Simulation summary

r²SCAN run on Na2Zn2Si2O7 (100) (Ama2), half a layer of Na termination above O finished: filled surface states above valence top = 0.31 eV, tensile surface stress averaged over directions = -0.3 N/m
r2SCAN with HSE06 band edges run on monoclinic Cu2GeS3 (Cc), Ge-on-Cu antisite, 4a site (0.0, 0.25, 0.5), most favorable growth conditions for the defect (remark: further charges may be stable) finished: formation energy with Fermi level at valence band top (charge +2) = 1.05 eV, formation energy with Fermi level at valence band top (charge +1) = 1.16 eV, formation energy with Fermi level at valence band top (charge 0) = 2.34 eV
r²SCAN run on magnesium gallium fluoride MgGa2F6 (C2/c), (11-1) slab, half a layer of Ga2F2 termination above Ga, from the bulk band edges finished: ionization potential = 7.33 eV
HSE06 run on Tl3B3S10 (P-1), (112) surface, ending in 2 S over 2 S and S, from the bulk band edges finished: electron affinity = 3.26 eV
r2SCAN+rVV10 run on Ba3AsN (110) (C2/m), BaAs termination above 2 Ba finished: empty surface states below conduction bottom = 0.30 eV, tensile surface stress averaged over directions = 0.0 N/m
r2SCAN with HSE06 band edges run on AgCuHgSiS4 (I-4), Al on Si's site, in the growth that favours it most finished: formation energy with Fermi level in mid gap = 0.57 eV
r²SCAN run on Ho-Al compound Ho2Al (Pnma), (101) slab, Al termination above Ho and 2 Ho finished: work function = 3.49 eV
r2SCAN with HSE06 band edges run on ZnSe2O5 (Pbcn), H interstitial, equilibrated with the crystal's decomposition phases finished: formation energy with Fermi level in mid gap = 1.22 eV
r²SCAN run on CrB-type TaB, dilute limit of Cu doping (remark: it replaces B) finished: heat of solution at saturation = 0.98 eV, change of volume = 7.5 Å³ per solute atom
HSE06 run on CdZnGe2P4 (I-4), P vacancy finished: transition level above valence band (+1/0) = 0.49 eV, transition level below conduction band (+1/0) = 1.36 eV, transition level above valence band (0/-1) = 0.75 eV, transition level below conduction band (0/-1) = 1.09 eV
r2SCAN with HSE06 band edges run on Na2LuMoO4(PO4) (Ibca), Na vacancy finished: zero phonon line (electron capture at charge 0) = 4.31 eV, relaxation energy (electron capture at charge 0) = 1.47 eV, mean phonon energy (electron capture at charge 0) = 78 meV, lower bound on the Huang Rhys factor (electron capture at charge 0) = 18.8, classical barrier to nonradiative capture (electron capture at charge 0) = 1.38 eV, emission peak if radiative (electron capture at charge 0) = 2.84 eV
r2SCAN with HSE06 band edges run on beta-AlF3, Li interstitial finished: unpaired electrons (charge +1) = 0.00, unpaired electrons (charge 0) = 1
r²SCAN run on bixbyite In2O3, interstitial C (C_i) diffusion, net charge +4 finished: migration barrier (in all three dimensions) = 1.75 eV
HSE06 run on AgGaTeS (I212121), (110) surface, ending in S over AgGa, from the bulk band edges finished: ionization potential = 5.98 eV
r2SCAN with HSE06 band edges run on barium aluminum sulfide BaAl4S7 (Pmn21), S-site N, Wyckoff position 4b at (0.25, 0.17, 0.03) (remark: further charges may be stable) finished: emission width at 300 K (electron capture at charge 0) = 0.54 eV
r²SCAN run on 4H-SiC (P63mc), interstitial N (remark: N_i can rearrange into a lower defect) finished: transition level above valence band (+2/+1) = -0.16 eV, transition level above valence band (+1/0) = 0.57 eV, transition level above valence band (0/-1) = 1.71 eV